Sc2GeTe [R3m] by PBEsol -> formation enthalpy -1.0 eV per atom